Compound & Space group & Theory & Result \\
\hline
hexagonal RhLaP & P-6m2, #187 & WC+SOC & electronic density of states near the Fermi level (within about 0.2 eV) 0.683 states/eV per atom; average Fermi velocity 4.034 10⁵ m/s \\
Nb2Cr3Co & R-3m & WC & electronic density of states near the Fermi level (within about 0.2 eV) 1.554 states/eV per atom \\